Computed values

Compound & Space group & Theory & Remark & Energy of mixing from PdPt6 and PdFe6 in the C2/m structure [meV/atom] \\
\hline
PdFe5Pt & Cm & EAM (force field) & doubtful: the cell and its end members may not have kept one structure & -130.2 \\